[mBEEF] RhHfAs (space group Pnma), neutral arsenic monovacancy, supercell of 24 atoms: DOS near EF (about ±0.4 eV) = 0.382 states/eV per atom
[r2SCAN meta-GGA] Ir3MoTi3Hf (space group C2/c): DOS near EF (about ±0.4 eV) = 0.537 states/eV per atom, ΔH_mix relative to Ti4MoIr3 (I4/mmm) and Hf4MoIr3 (I4/mmm) = 23.50 meV atom⁻¹